Computed values

Calculations on hexagonal antimony(V) chloride (P63/mmc, #194) with r2SCAN+rVV10 yield a main component V_zz of the EFG tensor at Sb of -5.38 ×10²¹ V/m², a η_Q(Sb) of 0.00, an unsigned quadrupole coupling constant (QCC) of Sb of 70.6 MHz and a max. NQR freq. (Sb) of 21.2 MHz.
Calculations on monoclinic TlCuMnTeSe2 (P21/m, #11) with r²SCAN yield a main component V_zz of the EFG tensor at Mn of -0.82 ×10²¹ V/m², a η_Q(Mn) of 0.83, an unsigned quadrupole coupling constant (QCC) of Mn of 6.51 MHz, a max. NQR freq. (Mn) of 1.77 MHz, a main component V_zz of the EFG tensor at Te of -16.6 ×10²¹ V/m² and a η_Q(Te) of 0.33.
With r²SCAN, we obtain for orthorhombic La2PdPt (Amm2, #38) a main component V_zz of the EFG tensor at Pd of 5.51 ×10²¹ V/m², a η_Q(Pd) of 0.64, an unsigned quadrupole coupling constant (QCC) of Pd of 88.0 MHz and a max. NQR freq. (Pd) of 24.7 MHz.
Calculations on hexagonal Zn2GaAl3 (P63/mmc, #194) with r²SCAN yield a main component V_zz of the EFG tensor at Zn of -2.23 ×10²¹ V/m², a η_Q(Zn) of 0.00, an unsigned quadrupole coupling constant (QCC) of Zn of 6.57 MHz, a max. NQR freq. (Zn) of 1.97 MHz, a main component V_zz of the EFG tensor at Ga of -2.81 ×10²¹ V/m² and a η_Q(Ga) of 0.00.
Calculations on orthorhombic NdNi4Si (Cmmm, #65) with r²SCAN yield a main component V_zz of the EFG tensor at Si of 2.24 ×10²¹ V/m² and a η_Q(Si) of 0.22.
Calculations on Y2ScIn (P21/m) with r²SCAN yield a main component V_zz of the EFG tensor at Sc of 0.72 ×10²¹ V/m², a η_Q(Sc) of 0.71, an unsigned quadrupole coupling constant (QCC) of Sc of 3.85 MHz, a max. NQR freq. (Sc) of 0.781 MHz, a main component V_zz of the EFG tensor at In of 1.73 ×10²¹ V/m² and a η_Q(In) of 0.19.
Calculations on hexagonal CaCu2Ga3 (P6/mmm, #191) with r²SCAN yield a main component V_zz of the EFG tensor at Ca of 1.71 ×10²¹ V/m², a η_Q(Ca) of 0.00, an unsigned quadrupole coupling constant (QCC) of Ca of 1.69 MHz, a max. NQR freq. (Ca) of 0.361 MHz, a main component V_zz of the EFG tensor at Cu of -0.33 ×10²¹ V/m² and a η_Q(Cu) of 0.00.
Calculations on Sr3Mg2Au4Ga2 (P-3m1) with r²SCAN yield a main component V_zz of the EFG tensor at Mg of -0.12 ×10²¹ V/m², a η_Q(Mg) of 0.00, an unsigned quadrupole coupling constant (QCC) of Mg of 0.597 MHz, a max. NQR freq. (Mg) of 0.179 MHz, a main component V_zz of the EFG tensor at Ga of 11.5 ×10²¹ V/m² and a η_Q(Ga) of 0.00.